At the DFT-r2SCAN level, cubic Co6 In1 La12 (Im-3, #204) shows a plasma frequency of 1.71 eV, a rms Fermi velocity of 1.90 ×10⁵ m/s, a resistivity times mean free path of 35.5 ×10⁻¹⁶ Ω m² and a spin polarisation of current of 5 %.